Computed values

* tin lead germanide SnPbGe₁₀ (space group Cm): SOGGA E_f 0.1 eV/atom